First-principles data

(010) ferroelectric sodium nitrite surface, 13.6 Å thick film
functional: PET-MAD-S 1.6 (machine-learned potential)
surface energy: 0.42 J m⁻²

Au$_2$Sc, slab cut parallel to the (001) plane, approx. thickness 13 Å, Ag instead of the outermost Au
functional: LDA (VWN)
remark: doubtful
electronic DOS in a window of about ±0.2 eV centered on the Fermi energy: 0.587 states/eV per atom